DFT results

MACE-MPA-0 (machine-learned potential) gives orthorhombic Ti3WN2 (Imma, orthorhombic) (remark: without LO-TO splitting) a highest zone-center phonon of 554 cm-1.
GGA-PBEsol predicts that cubic Ta3CrRu4 (Im-3m, cubic) (remark: without LO-TO splitting) has a highest zone-center phonon of 241 cm-1.